DFT results

- monoclinic K2MnI6 in P21/c, #14: r²SCAN+U+rVV10 magnetic moment 0.33 μB/atom
- MgMoO4·H2O in P-1: DFT (r2SCAN) magnetic moment 0.00 μB/atom
- orthorhombic NaBaLaTe3 in Cmcm, #63: DFT (PBE) magnetic moment 0.00 μB/atom
- rhombohedral TlTaF6 in R-3, #148: r²SCAN+rVV10 magnetic moment 0.00 μB/atom
- rhombohedral LuY(BO3)2 in R-3, #148: DFT (PBE) magnetic moment 0.00 μB/atom
- orthorhombic Li4SnS4 in I222, #23: DFT (r2SCAN) magnetic moment 0.00 μB/atom
- monoclinic PdBr2 in P21/c, #14: r²SCAN+rVV10 magnetic moment 0.00 μB/atom
- tetragonal VWNi6 in P4/mmm, #123: DFT (r2SCAN) magnetic moment 0.00 μB/atom